DFT results

According to rMS-RPBEl, Ge substituting for Ga (site 4 of 4) in Ga4SeS3 (space group P-6m2) (1 in 24) (remark: doubtful) has a total spin moment per cell of 0.250 μ_B and a maximum spin magnetic moment on a single atom of 0.050 μ_B.
According to r2SCAN meta-GGA, a substitutional Bi impurity at the Se site (BiSe) in zinc-blende beryllium selenide (1 of 27 replaced) has a total spin moment per cell of 1 μ_B and a maximum spin magnetic moment on a single atom of 0.179 μ_B.
According to r2SCAN+rVV10, a substitutional Al impurity at the Te site (AlTe) (6-fold site) in rhombohedral Te4O9 (space group R-3) (1 of 8 replaced) has a total spin moment per cell of 0.999 μ_B and a maximum spin magnetic moment on a single atom of 0.203 μ_B.
At the optB88-vdW level, a substitutional Pt impurity at the Mn site (PtMn) in monoclinic Ca2MnSbO6 (space group P21/m) (1 of 4 replaced) (remark: not the ground state) shows a total spin moment per cell of 13 μ_B and a maximum spin magnetic moment on a single atom of 3.874 μ_B.
According to vdW-DF-C09, a substitutional Bi impurity at the Te site (BiTe) in tetragonal manganese telluride (space group I-4m2) (1 of 16 replaced) (remark: doubtful) has a total spin moment per cell of 0.230 μ_B and a maximum spin magnetic moment on a single atom of 4.134 μ_B.
According to r2SCAN+rVV10, a substitutional H impurity at the O site (HO) (site 1 of 2) in rhombohedral MgMn2SnO6 (space group R3) (1 of 24 replaced) has a total spin moment per cell of 33 μ_B and a maximum spin magnetic moment on a single atom of 4.241 μ_B.
According to DFT-LDA, a neutral H interstitial in Y2H2ClI3 (space group P3m1) (32-atom cell) has a total spin moment per cell of 0.997 μ_B and a maximum spin magnetic moment on a single atom of 0.137 μ_B.
According to BLYP, Cd substituting for Tl (site 1 of 2) in KNaTl2Br4 (space group P2/m) (1 in 8) has a total spin moment per cell of 1 μ_B and a maximum spin magnetic moment on a single atom of 0.546 μ_B.